First-principles data

polar orthorhombic HfO2 (space group Pca2_1), tantalum substitutional on hafnium (Ta_Hf), charge 0, spin 1/2, about C1 symmetry, nucleus: Hf with 7 O at 2.04 to 2.26 Å, 3.38 Å from the atom with the most spin by hybrid DFT (HSE06) (remark: hardly checked against measurements for such a metal; the electron may be partly the host's own; the isotropic part lacks core polarization) => ¹⁷⁷Hf isotropic hyperfine parameter a_iso 12.6 MHz, axial part (A∥ − A_iso)/2 of the ¹⁷⁷Hf hyperfine tensor -0.39 MHz
ZrHfO4 (space group Pc), manganese substitutional on hafnium (Mn_Hf), polar orthorhombic phase, Hf and Zr in alternate (001) planes, charge -2, spin 5/2, about C1 symmetry, nucleus: Hf with 7 O at 2.05 to 2.28 Å, 3.69 Å from the atom with the most spin by hybrid DFT (HSE06) (remark: hardly checked against measurements for such a metal; the isotropic part lacks core polarization) => ¹⁷⁷Hf isotropic hyperfine parameter a_iso 0.71 MHz, axial part (A∥ − A_iso)/2 of the ¹⁷⁷Hf hyperfine tensor 0.09 MHz